First-principles data

At the LAK on r2SCAN geometries level, an O atom (bonded to 1 In and 2 Ga; 3.06 Å from the defect) at an O vacancy holding one H (charge +1; as H on metal; the missing O was bonded to 1 In and 2 Ga; nearest metals Ga at 1.8 Å, Ga at 2.0 Å, In at 2.5 Å, In at 3.2 Å and Zn at 3.2 Å) in a-InGaZnO₄ (cooling rate 270 K/ps) (remark: such values missed their lab check; a learned potential made the glass; includes a lasting rearrangement of the glass) shows an electric quadrupole coupling constant C_Q of the O-17 nucleus of 5.36 MHz.